DFT results

compound, system, functional, remark, defect charge q stable over the whole Si₀.₇₅Ge₀.₂₅ bandgap [e]
O interstitial near the interface of SiO₂ and Si₀.₇₅Ge₀.₂₅(110) strained to Si, "8.7 Å into the Si0.75Ge0.25 from interface 1, bonded to 2 Si at charge 0", HISS, one site in one model; shallow levels aren't counted, 0.00
Sn on Si's site near the interface of pseudomorphic Si0.75Ge0.25 on Si(001), "2.0 Å into the Si from interface 1, at a site bonded to 4 Si", DFT-HSE06, one site in one model; shallow levels aren't counted, 0.00